Crystal, Case, Method, per-atom Zn Hirshfeld charge [e], Minimum Hirshfeld charge on a single Cl atom [e], Most positive Cl net atomic charge by Hirshfeld partitioning [e]
gaseous [ZnCl2]2, name: zinc dichloride dimer, ωB97X-D3(BJ), 0.48, -0.31, -0.17